Calculated properties

wurtzite ZnO (space group P63mc), K on Zn's site, charge 0, spin 1/2, about Cs symmetry, nucleus: Zn with 4 O at 1.93 to 2.04 Å, 2.04 Å from the atom with the most spin, mean of 2 alike
functional: DD-PBE0 on HSE06 geometries
remark: the isotropic part lacks core polarization
a_iso(⁶⁷Zn): -16.0 MHz
⁶⁷Zn anisotropic hyperfine constant b (A∥ = a + 2b): -1.12 MHz